DFT results

Q: What does r2SCAN+rVV10 give for the etch step (*O)2SiF2 + NF3(g) → (*O)SiF3 + *ONF2 (NF3 breaking the Si-O back bond) on a-SiO₂ (4.1 F/nm²) (cleavage of the 1.61 Å bond of the Si initially coordinated by F at 1.56 and 1.58 Å and O at 1.60 and 1.61 Å, cell area 1.45 nm²) (remark: one patch of a glass that a learned potential made; one site of one small amorphous model; the surface is metastable, as it has a lower form; charges from the smooth valence density)?
A: The net charge of the gas-derived atoms at the transition state from Bader analysis is -0.35 e and the Bader charge summed over all atoms from the incoming gas in the adsorbed-product configuration is -0.70 e.